[LDA] hexagonal CrN (chromium mononitride) (P6_3/mmc): N(E) within ~0.4 eV of E_F = 0.596 states/eV per atom
[RPBE] Hf3Ti (P4/mmm): N(E) within ~0.4 eV of E_F = 1.556 states/eV per atom